Calculated properties

compound & space group & case & theory & remark & energy of formation [eV] \\
\hline
Ag1 Cu3 Ta2 & #156 & neutral Cu-on-Ag antisite defect, 24-atom host supercell, chemical potentials taken from the elemental phases & DFT-PBEsol & - & -0.03 \\
gray antimony (Sb) & - & neutral B interstitial, 32-atom host supercell, chemical potentials taken from the elemental phases & DFT-r2SCAN & doubtful: it includes the strain energy of another functional's geometry & 2.87 \\
Sb2 Te3 & #166 & neutral Sb-on-Te antisite defect (6-fold site), supercell of 35 atoms, under tellurium-rich conditions & DFT (LDA) & doubtful: it includes the strain energy of another functional's geometry & 0.91 \\
Al4PSbAs2 & I-4 & neutral Sb-on-P antisite, 32-atom cell, from the pure elements & AM05 & doubtful: it includes the strain energy of another functional's geometry & 1.09 \\
As3 Ga2 In2 P1 & #42 & neutral Ga-on-In antisite defect, 32-atom supercell at -1% (010) epitaxial strain ({100} in tetragonal indexing), pure-element chemical potentials & PBE+D3(BJ) & - & -0.40 \\
C1 Hf3 N2 & #164 & neutral C vacancy, 24-atom host supercell, chemical potentials taken from the elemental phases & DFT-PBE & - & 2.02 \\
Ag1 Ba1 Ge1 Li1 Se4 & #82 & neutral Li self-interstitial, 32-atom host supercell, chemical potentials taken from the elemental phases & r2SCAN+D3(BJ) & doubtful: it includes the strain energy of another functional's geometry & -0.22 \\
BAs & I-4m2 & neutral B-on-As antisite, under -0.8% of biaxial strain in the (001) plane, 32-atom cell, B-rich & DFT-PBEsol & doubtful: it includes the strain energy of another functional's geometry & 2.54 \\
Ga1 In1 O6 Sc2 & #146 & neutral Ga vacancy, 40-atom host supercell, chemical potentials taken from the elemental phases & DFT-PBEsol & - & 9.47 \\
Co3NiSi8 & I4/mmm & neutral Ni interstitial, 24-atom cell, from the pure elements & AM05 & doubtful: it includes the strain energy of another functional's geometry & -0.40 \\
spinel MgRh$_2$O$_4$ & #227 & neutral O vacancy, 28-atom host supercell, chemical potentials taken from the elemental phases & LAK & doubtful: it includes the strain energy of another functional's geometry & 3.61 \\
Cd3 Cu2 O8 Sn3 & #5 & neutral Cd-on-Sn antisite defect (site 1 of 2), 32-atom host supercell, chemical potentials taken from the elemental phases & DFT-r2SCAN & - & 1.15 \\
C1 Ge5 Si6 & #8 & neutral He interstitial, 36-atom host supercell, chemical potentials taken from the elemental phases & DFT-r2SCAN & - & 1.24 \\
As2 Ba1 Pd2 & #10 & neutral Ba vacancy, 30-atom host supercell, chemical potentials taken from the elemental phases & DFT-PBE & doubtful: it includes the strain energy of another functional's geometry & 3.39 \\
ScAl3N4 & Pm-3m & neutral N vacancy (next to 4 Al and 2 Sc), 32-atom cell, from the pure elements & DFT-PBE & - & 4.01 \\
Hf1 O4 Sn1 & #65 & neutral O vacancy (next to 1 Hf and 2 Sn), 24-atom supercell at +1.6% (100) epitaxial strain ({110} in tetragonal indexing), pure-element chemical potentials & SCAN & doubtful: it includes the strain energy of another functional's geometry & 4.89 \\
Ge1 Hg4 Se8 Ti1 & #5 & neutral Se vacancy (site 3 of 4), 28-atom host supercell, chemical potentials taken from the elemental phases & DFT-r2SCAN & - & 1.86 \\
YSc3AlN5 & R3m & neutral N vacancy (site 3 of 5), 30-atom cell, from the pure elements & SevenNet-l3i5 (machine-learned potential) & - & 2.73 \\
Ge3 S1 Se3 Sn1 & #6 & neutral Se vacancy (site 3 of 3), 32-atom host supercell, chemical potentials taken from the elemental phases & PET-MAD-S 1.6 (machine-learned potential) & doubtful: it includes the strain energy of another functional's geometry & 2.70 \\
As1 In3 Sb2 & #44 & neutral Sb vacancy (site 2 of 2), in-plane biaxial strain of -0.75%, (100) orientation (pseudocubic {110}), 30-atom simulation cell, elemental phases as reference & PET-OMat-S (machine-learned potential) & - & 1.49 \\
Al1 Ga2 P3 & #156 & neutral Al vacancy (site 1 of 2), 36-atom host supercell, chemical potentials taken from the elemental phases & DFT-PBE & doubtful: it includes the strain energy of another functional's geometry & 4.58 \\
Al5 Co2 Cu2 Pt1 & #99 & neutral Al vacancy (site 1 of 5), 40-atom host supercell, chemical potentials taken from the elemental phases & PET-OMat-S (machine-learned potential) & - & 2.01 \\
C4 Si3 Sn1 & #215 & neutral C vacancy, 32-atom host supercell, chemical potentials taken from the elemental phases & MACE-MPA-0 (machine-learned potential) & - & 1.57 \\
Sn3Ge3N8 & R-3m & neutral Sn-on-Ge antisite, 28-atom cell, from the pure elements & MACE-MPA-0 (machine-learned potential) & - & 0.45 \\